| crystal | space group | case | theory | remark | specific surface energy [J/m²] | measured |
|---|---|---|---|---|---|---|
| Hf<sub>6</sub>ZrTi<sub>2</sub>(10-10) slab | P6/mmm | 16.8 Å thick | PBEsol | - | 2.17 | - |
| Sc<sub>2</sub>HfZn<sub>6</sub>(10-10) slab | P6/mmm | 12.9 Å thick | HSE06 | doubtful: it includes the strain energy of another functional's geometry | 1.55 | - |
| Co<sub>5</sub>Pd(10-10) slab | P-3m1 | 6.6 Å thick | HISS | doubtful: it includes the strain energy of another functional's geometry | 1.61 | - |
| Au<sub>3</sub>Ag<sub>2</sub>In(11-20) slab | P-6m2 | 4.4 Å thick | SevenNet-l3i5 (machine-learned potential) | - | 0.69 | - |
| ordered ZrIn<sub>0.5</sub>Al<sub>0.5</sub>(110) slab | P4/mmm | 4.3 Å thick | HSE06 | doubtful: it includes the strain energy of another functional's geometry | 1.54 | - |
| LaPdGaAl(11-20) slab | R3m | 4.2 Å thick | LDA | doubtful: it includes the strain energy of another functional's geometry | 1.41 | - |
| BaZnCl<sub>4</sub>(001) slab | Pbcn | 6.8 Å thick | HSE06 | - | 0.12 | - |
| rutile (TiO<sub>2</sub>) | - | (001) surface plane, 4.4 Å thick | rigid-ion Morse (force field) | - | 2.40 | TiO2 (rutile, P42/mnm): mean surface energy 2.2 J/m² (surface enthalpy) |
| Ca<sub>6</sub>SeTe<sub>5</sub>(010) slab | C2/m | 6.6 Å thick | MACE-MPA-0 (machine-learned potential) | - | 0.62 | - |
| LaYSbO<sub>2</sub>(100) slab | I4mm | 3.9 Å thick | HSE06 | doubtful: it includes the strain energy of another functional's geometry | 0.78 | - |
| FrCdP(100) slab | P4/nmm | 9.0 Å thick | PET-MAD-S 1.6 (machine-learned potential) | - | 0.36 | - |
| NiSbTe(001) slab | P2<sub>1</sub>3 | 12.5 Å thick | r2SCAN | - | 0.46 | - |
| Cs<sub>3</sub>Rb<sub>2</sub>CuSb<sub>2</sub>(10-10) slab | R-3m | 9.0 Å thick | mBEEF | doubtful: it includes the strain energy of another functional's geometry | 0.28 | - |
| Au5Sn4 | I4/m | (001) surface, 8.1 Å film | HSE06 | doubtful: it includes the strain energy of another functional's geometry | 0.50 | - |
| Fe3Pt2Pd | P4/mmm | (110) surface, 7.6 Å film | HSE06 | doubtful: it includes the strain energy of another functional's geometry | 1.87 | - |
| TiCoPtGa(100) slab | I-4m2 | 3.9 Å thick | HSE06 | doubtful: it includes the strain energy of another functional's geometry | 2.21 | - |
| InAuCuBi(11-20) slab | P3m1 | 6.5 Å thick | r2SCAN | - | 0.71 | - |
| Sr<sub>2</sub>Ni<sub>3</sub>(110) slab | Cmce | 4.5 Å thick | PBEsol | - | 0.73 | - |
| Sc<sub>2</sub>RuZn<sub>2</sub>(101) slab | I4/mmm | 6.3 Å thick | PBEsol | - | 1.72 | - |
| full-Heusler MnCo<sub>2</sub>Al(110) slab | - | 4.0 Å thick | BEEF-vdW | doubtful: it includes the strain energy of another functional's geometry | 2.46 | - |
| SnHg<sub>3</sub>Se<sub>4</sub>(100) slab | I-42m | 12.5 Å thick | HSE06 | doubtful: it includes the strain energy of another functional's geometry | 0.18 | - |
| SrCoGe<sub>2</sub>(11-20) slab | R-3m | 8.0 Å thick | r2SCAN | doubtful | 0.87 | - |
| Zr2Zn3 | Cmcm | (001) surface, 8.4 Å film | HSE06 | doubtful: it includes the strain energy of another functional's geometry | 1.69 | - |
| Au<sub>2</sub>Cu(001) slab | I4/mmm | 11.0 Å thick | EAM (force field) | - | 1.15 | - |
| CdGe2O5 | P-1 | (100) surface, 9.7 Å film | rVV10 | doubtful: it includes the strain energy of another functional's geometry | 1.40 | - |
| MgRh<sub>2</sub>Si(001) slab | Cmcm | 17.5 Å thick | r2SCAN | - | 2.00 | - |
| NiAl2 | I4/mmm | (100) surface, 8.0 Å film | mBEEF | doubtful: it includes the strain energy of another functional's geometry | 1.65 | - |
| InGeGaTe<sub>3</sub>(11-20) slab | P3m1 | 6.3 Å thick | WC | doubtful: it includes the strain energy of another functional's geometry | 0.45 | - |
| BaCa<sub>2</sub>Mg<sub>2</sub>In<sub>2</sub>(11-20) slab | R-3m | 12.7 Å thick | MS-B86bl | doubtful: it includes the strain energy of another functional's geometry | 0.67 | - |
| SrPdAl<sub>3</sub>(100) slab | I4mm | 10.8 Å thick | HSE06 | doubtful: it includes the strain energy of another functional's geometry | 1.08 | - |
| ZnSiSb2 | I-42d | (110) surface, 10.7 Å film | HSE06 | doubtful: it includes the strain energy of another functional's geometry | 0.60 | - |
| AlB2-type CrB<sub>2</sub>(10-11) slab | - | 9.6 Å thick | TM | doubtful: it includes the strain energy of another functional's geometry | 1.97 | - |